Calculated properties

We ran LDA on Zr_Nb (6-fold site) in hexagonal Nb₄InC₃ (space group P6₃/mmc) (4.17% Zr) and found that its electronic density of states near the Fermi level (within about 0.4 eV) is 0.258 states/eV per atom. We ran r2SCAN on tetragonal ordered Hf₀.₇₅Zr₀.₂₅N (space group I4/mmm) and found that its electronic density of states near the Fermi level (within about 0.4 eV) is 0.298 states/eV per atom. We ran PBEsol on C_N (1-fold site) in a sheet of BiMoN₃ (16.7% C) (remark: doubtful) and found that its electronic density of states near the Fermi level (within about 0.4 eV) is 0.653 states/eV per atom. When trigonal Pt₂Al₃ (space group P3̄m1) (under -0.8% of biaxial strain in the (0001) plane) is calculated with vdW-DF-cx, the electronic density of states near the Fermi level (within about 0.4 eV) is 0.185 states/eV per atom. When V_Ni× in tetragonal nickel cobalt sulfide (space group I4₁/amd) (28-atom cell) is calculated with PBEsol, the electronic density of states near the Fermi level (within about 0.4 eV) is 0.566 states/eV per atom. We ran TPSS on TaTiMo10 (space group I4/mmm) and found that its electronic density of states near the Fermi level (within about 0.4 eV) is 0.576 states/eV per atom. We ran GFN1-xTB (tight binding) on a neutral Se vacancy (site 2 of 4) in NbW3Se8 (space group Pmm2) (24-atom cell) and found that its electronic density of states near the Fermi level (within about 0.4 eV) is 0.200 states/eV per atom. We ran revTPSS on Bᵢ× in trigonal Al₅BN₄P₂ (space group P3m1) (36-atom cell) and found that its electronic density of states near the Fermi level (within about 0.4 eV) is 0.100 states/eV per atom. We ran PBEsol on InGaAlBSb4 (space group Cm) and found that its electronic density of states near the Fermi level (within about 0.4 eV) is 0.127 states/eV per atom. When hexagonal Fe₆As₂P (space group P6̄) is calculated with r2SCAN, the electronic density of states near the Fermi level (within about 0.4 eV) is 0.797 states/eV per atom, the spin polarisation near the Fermi level is -44.13 % and the largest local magnetic moment (spin contribution) is 2.687 μ_B. We ran PW91 on Sc_Y (18-fold site) in hexagonal YNi₄B (space group P6/mmm) (16.7% Sc) and found that its electronic density of states near the Fermi level (within about 0.4 eV) is 0.560 states/eV per atom. When hexagonal WRuSi (space group P6̄2m) is calculated with PBEsol, the electronic density of states near the Fermi level (within about 0.4 eV) is 0.867 states/eV per atom.